First-principles data

Task: estimate the DFT-PBEsol result for AgHgSc2Au4Si4 (Imm2).
Answer: calculated band-gap energy 0.00 eV

Q: What does DFT (r2SCAN) give for YMnFeGe2 (I-4m2)?
A: The cell volume per atom is 17.3 A^3/atom.